DFT results

- pristine (110) facet of W, ordered monolayer of the sulfonic acid C8H18O3S (R-SO3H → RSO3* + ½ H2, R = octyl), 3.54 molecules per nm², 1 per cell: rev-vdW-DF2 (remark: this kind of calculation missed its lab check; such tilts were far too large) chain tilt with respect to the substrate normal 50 deg
- bare anatase TiO2(101) slab, ordered monolayer of the carboxylic acid C5H10O2 (R-COOH → RCOO* + H*, R = butyl, H* on a surface anion), 2.58 molecules per nm², 1 per cell: rev-vdW-DF2 (remark: this kind of calculation missed its lab check; such tilts were far too large) chain tilt with respect to the substrate normal 87 deg
- pristine (111) facet of Au, ordered monolayer of the phosphonic acid C12H27O3P (R-PO(OH)2 → RPO3H* + ½ H2, R = dodecyl), 3.43 molecules per nm², 1 per cell: rev-vdW-DF2 (remark: this kind of calculation missed its lab check; such tilts were far too large; without the herringbone reconstruction) chain tilt with respect to the substrate normal 53 deg
- pristine (111) facet of Cu, ordered monolayer of the alcohol C8H18O (R-OH → RO* + ½ H2, R = octyl), 3.64 molecules per nm², 1 per cell: rev-vdW-DF2 (remark: this kind of calculation missed its lab check; such tilts were far too large) chain tilt with respect to the substrate normal 48 deg
- pristine (110) facet of Mo, ordered monolayer of the sulfonic acid C18H38O3S (R-SO3H → RSO3* + ½ H2, R = octadecyl), 4.77 molecules per nm², 1 per cell: rev-vdW-DF2 (remark: this kind of calculation missed its lab check; such tilts were far too large) chain tilt with respect to the substrate normal 34 deg
- clean α-Al2O3(0001) surface, ordered monolayer of the sulfonic acid C12H26O3S (R-SO3H → RSO3* + H*, R = dodecyl, H* on a surface anion), 2.56 molecules per nm², 1 per cell: rev-vdW-DF2 (remark: this kind of calculation missed its lab check; such tilts were far too large) chain tilt with respect to the substrate normal 63 deg
- pristine m-WO3(001), ordered monolayer of the sulfonic acid C18H38O3S (R-SO3H → RSO3* + H*, R = octadecyl, H* on a surface anion), 1.84 molecules per nm², 1 per cell: rev-vdW-DF2 (remark: this kind of calculation missed its lab check; such tilts were far too large; protons moved, so the layer isn't quite the equation's product) chain tilt with respect to the substrate normal 71 deg
- pristine m-HfO2(001), ordered monolayer of the phosphonic acid C12H27O3P (R-PO(OH)2 → RPO3H* + H*, R = dodecyl, H* on a surface anion), 3.79 molecules per nm², 1 per cell: rev-vdW-DF2 (remark: this kind of calculation missed its lab check; such tilts were far too large; includes a rearrangement of the surface) chain tilt with respect to the substrate normal 49 deg
- bare wurtzite ZnO(10-10), ordered monolayer of the phosphonic acid C8H19O3P (R-PO(OH)2 → RPO3H* + H*, R = octyl, H* on a surface anion), 2.98 molecules per nm², 1 per cell: rev-vdW-DF2 (remark: this kind of calculation missed its lab check; such tilts were far too large) chain tilt with respect to the substrate normal 54 deg
- pristine (0001) facet of Ru, ordered monolayer of the alcohol C12H26O (R-OH → RO* + ½ H2, R = dodecyl), 5.29 molecules per nm², 1 per cell: rev-vdW-DF2 (remark: this kind of calculation missed its lab check; such tilts were far too large) chain tilt with respect to the substrate normal 7 deg
- pristine m-ZrO2(-111), ordered monolayer of the phosphonic acid C8H19O3P (R-PO(OH)2 → RPO3H* + H*, R = octyl, H* on a surface anion), 2.25 molecules per nm², 1 per cell: rev-vdW-DF2 (remark: this kind of calculation missed its lab check; such tilts were far too large; protons moved, so the layer isn't quite the equation's product) chain tilt with respect to the substrate normal 67 deg